Computed values

## tetragonal Sc2CuO4 [No. 139]
MACE-MPA-0 (machine-learned potential) results
remark: without LO-TO splitting
top zone-centre optical mode: 665 cm-1

## LiPrS2 [R-3m]
MACE-MPA-0 (machine-learned potential) results
remark: without LO-TO splitting
top zone-centre optical mode: 269 cm-1

## TaW6Mo [P4/mmm]
GGA-PBEsol results
remark: without LO-TO splitting
top zone-centre optical mode: 236 cm-1

## tetragonal TaMoCo [No. 107]
r²SCAN results
remark: doubtful; without LO-TO splitting
top zone-centre optical mode: 242 cm-1

## orthorhombic Co2PtAl4 [No. 44]
EAM (force field) results
remark: doubtful: it relaxed to a cell whose proportions differ from the given one's by over 8%; without LO-TO splitting
top zone-centre optical mode: 306 cm-1

## monoclinic C2H8N4O3 [No. 14], 1.5 GPa
PET-OMat-S+D3(BJ) (machine-learned potential) results
remark: without LO-TO splitting
top zone-centre optical mode: 3444 cm-1

## 2H-LiTaSe2
SevenNet-0 (machine-learned potential) results
remark: without LO-TO splitting
top zone-centre optical mode: 225 cm-1

## orthorhombic V5Fe [No. 65]
GGA-PBEsol results
remark: without LO-TO splitting
top zone-centre optical mode: 320 cm-1

## tetragonal CaAuCdGe2 [No. 119]
MACE-MPA-0 (machine-learned potential) results
remark: without LO-TO splitting
top zone-centre optical mode: 239 cm-1

## trigonal PtCu3Al6 [No. 156]
PET-OMat-S (machine-learned potential) results
remark: without LO-TO splitting
top zone-centre optical mode: 353 cm-1

## tetragonal Hf3TaTi4 [No. 123]
MACE-MPA-0 (machine-learned potential) results
remark: without LO-TO splitting
top zone-centre optical mode: 216 cm-1

## Au2NiSn [P4/nmm]
PET-OMat-S (machine-learned potential) results
remark: without LO-TO splitting
top zone-centre optical mode: 186 cm-1

## C4H4O2 [P-1], at 1 GPa
rVV10 results
remark: without LO-TO splitting
top zone-centre optical mode: 3035 cm-1

## IrCu15 [P-6m2]
SevenNet-0 (machine-learned potential) results
remark: without LO-TO splitting
top zone-centre optical mode: 251 cm-1

## hexagonal Ni2Cu2InSb [No. 187]
PET-OMat-S (machine-learned potential) results
remark: without LO-TO splitting
top zone-centre optical mode: 217 cm-1

## rhombohedral Li3AuS2 [No. 155]
GGA-PBEsol results
remark: without LO-TO splitting
top zone-centre optical mode: 482 cm-1

## tetragonal Au2InBi [No. 123]
GGA-PBEsol results
remark: without LO-TO splitting
top zone-centre optical mode: 119 cm-1

## tetragonal MgScAlTe4 [No. 82]
PET-OMAD-S (machine-learned potential) results
remark: without LO-TO splitting
top zone-centre optical mode: 317 cm-1

## rhombohedral Zr3Ta4C7 [No. 160]
MACE-MPA-0 (machine-learned potential) results
remark: without LO-TO splitting
top zone-centre optical mode: 677 cm-1

## trigonal SrPdPO6 [No. 149]
GGA-PBEsol results
remark: without LO-TO splitting
top zone-centre optical mode: 730 cm-1

## cubic Zn6SnSiNF [No. 216]
HSE results
remark: without LO-TO splitting
top zone-centre optical mode: 386 cm-1

## LiNaTa2O6 [Amm2]
GGA-PBEsol results
remark: without LO-TO splitting
top zone-centre optical mode: 906 cm-1

## hexagonal MgIn2SnO6 [No. 187]
MACE-MPA-0 (machine-learned potential) results
remark: without LO-TO splitting
top zone-centre optical mode: 618 cm-1

## tetragonal MgK2SnS4 [No. 111]
GGA-PBEsol results
remark: without LO-TO splitting
top zone-centre optical mode: 347 cm-1